Formula; Symmetry; Theory; Remark; ΔH_f [eV/atom]; measured
Ti2ZrSr3O9; P4/mmm; PBE; -; -3.16; -
VZrCr4C4; C2/m; LDA; doubtful: it includes the strain energy of another functional's geometry; -0.15; -
CdPt2Se3; P-3m1; PBEsol; -; -0.42; -
ZrMoN2; P-3m1; PBE; doubtful: it includes the strain energy of another functional's geometry; -0.89; -
ScSbO4; P-4m2; revTPSS; doubtful: it includes the strain energy of another functional's geometry; -2.20; -
Sn2Ba3Te7; I4/mmm; r2SCAN+D3(BJ)-ATM; -; -1.01; -
WNb3HfC5; R3m; PBE; -; -0.57; -
La2NP; R-3m; PBEsol; doubtful: it includes the strain energy of another functional's geometry; -1.37; -
LuYSc2O6; R32; SevenNet-l3i5+D3(BJ) (machine-learned potential); -; -3.54; -
Sb2Al3P2As3; R3m; MACE-MPA-0 (machine-learned potential); -; -0.14; -
CeGdCuO4; Cmcm; r2SCAN; doubtful: it includes the strain energy of another functional's geometry; -2.93; -
Ga8P5Bi2Sb; R3m; PET-OMAD-S (machine-learned potential); -; -0.16; -
HfSiC2; P63mc; PBEsol; -; -0.06; -
gallium phosphide; -; PBE; -; -0.42; formation enthalpy -24.8 kcal/mol (sphalerite, 298 K, from cell with red phosphorus, emf)
GaMnTe2I; P2/m; r2SCAN; -; -0.30; -
MoTi2C2Si; P6_3mc; PET-MAD-S 1.6 (machine-learned potential); -; -0.75; -